At the transition-state theory on r2SCAN+rVV10 level, the reaction Ga (adatom) + Si (top layer) → Ga (top layer) + Si (adatom) (an adatom's exchange into the top layer) on clean Si(001)-2×1, strained by +1.5% in its plane (2.44 nm² cell) (remark: not checked against measurements; a bare dimer is flat rather than buckled in some state; its electronic state is in doubt; on this stretched face a flat dimer may be lower) shows a log10[k(400 °C)/s⁻¹] of 3.2, a log10[k(600 °C)/s⁻¹] of 5.4, a log10[k(800 °C)/s⁻¹] of 6.8 and a log10[k(1000 °C)/s⁻¹] of 7.7.
At the transition-state theory on optB88-vdW//r2SCAN+rVV10 level, the reaction O-H* + AlEt3 → O-AlEt2* + C2H6 (AlEt3 = triethylaluminium) on a-SiO₂ (4.1 OH/nm²) (cell footprint 1.45 nm², gas pressure set to 10 Pa) (remark: r2SCAN+rVV10 missed its lab check on sticking probabilities; one patch of a glass that a learned potential made; the slab has a lower form) shows an Arrhenius Ea of the reaction from the adsorbed state at 250 °C of 0.05 eV, a log10(k/s⁻¹) from the adsorbed state at 250 °C of 12.9, a log10 of the rate constant of the reverse reaction in s⁻¹ at 250 °C of -6.5 and a log10 of the reactive sticking coefficient at 250 °C of 0.0.
At the r2SCAN+rVV10 level, F on a lattice site in trigonal Te (P3₁21) shows a Bader charge on F for defect charge state q = +1 of -0.72 e, a Bader charge on F for defect charge state q = 0 of -0.72 e and a Bader charge on F for defect charge state q = -1 of -0.73 e.
According to transition-state theory on optB88-vdW//r2SCAN+rVV10, the reaction Mo(NtBu)2(NMe2)2 → Mo(NtBu)(NMe2)2* + NtBu* (Mo(NtBu)2(NMe2)2 = bis(tert-butylimido)bis(dimethylamido)molybdenum) at a full inhibitor layer of trimethoxy(propyl)silane (bound by Si(nPr)(OMe)3 → SiC5H13O2* + CH2O* + ½ H2; 2.0 per nm²) on clean Mo(110) (cell footprint 1.54 nm², gas pressure set to 10 Pa) (remark: not checked against measurements; from a constrained structure, not a true saddle; its electronic state is in doubt; with estimated vibrations) has a log10(k/s⁻¹) from the adsorbed state at 250 °C of -55.8.